Na2CaOF2 (space group P4/mmm), +0.5% uniaxial strain along [001] / HSE06@PBE / computed band gap: 3.8 eV